Formula	Symmetry	Functional	Result
Zn2Cu3Ca	P6/mmm	r²SCAN	crystallographic density Dx 6.41 g/cm³; energy relative to the most stable decomposition products 0 meV atom⁻¹; atomisation energy per atom 2.98 eV/atom; DOS at EF 0.35 per eV per atom
InCuSiTe4	I-4	r²SCAN+rVV10	crystallographic density Dx 5.67 g/cm³; energy relative to the most stable decomposition products 18 meV atom⁻¹; atomisation energy per atom 3.31 eV/atom